Computed values

Mo (space group #229), substitutional Al-Cl pair (both on Mo sites), 108-site supercell, 4.15 Å apart, on lattice sites 4.46 Å apart, sharing 2 host neighbours
functional: r2SCAN
nearest Cl–Mo separation: 2.49 Å
off-center displacement of Cl: 0.44 Å